First-principles data

formula, symmetry, case, method, remark, result
rhombohedral perovskite lanthanum aluminate, -, copper substitutional on aluminum, r2SCAN, this charge state isn't settled, distance between Cu and its nearest neighbor O in the -1 charge state 1.97 Å; Cu dopant offset from the lattice site at q = -1 0.01 Å; distance between Cu and its nearest neighbor O in the -2 charge state 2.08 Å; Cu dopant offset from the lattice site at q = -2 0.01 Å
ordered Mg0.5Zn0.5O, "Pmc21, No. 26", "copper substitutional on magnesium, an ordered alloy", HSE06, -, distance between Cu and its nearest neighbor O in the +1 charge state 1.88 Å; Cu dopant offset from the lattice site at q = +1 0.08 Å; distance between Cu and its nearest neighbor O in the 0 charge state 1.89 Å; Cu dopant offset from the lattice site at q = 0 0.05 Å; distance between Cu and its nearest neighbor O in the -1 charge state 2.00 Å; Cu dopant offset from the lattice site at q = -1 0.15 Å
HfO2, Pca21, Cu on Hf's site, DD-RSH-CAM, this charge state isn't settled, distance between Cu and its nearest neighbor O in the +4 charge state 1.77 Å; Cu dopant offset from the lattice site at q = +4 1.08 Å; distance between Cu and its nearest neighbor O in the +3 charge state 1.85 Å; Cu dopant offset from the lattice site at q = +3 0.97 Å
α-MoO3, Pnma, interstitial Cu, HSE06, -, distance between Cu and its nearest neighbor O in the +3 charge state 1.90 Å; distance between Cu and its nearest neighbor O in the +2 charge state 1.89 Å; distance between Cu and its nearest neighbor O in the +1 charge state 1.92 Å; distance between Cu and its nearest neighbor O in the 0 charge state 1.88 Å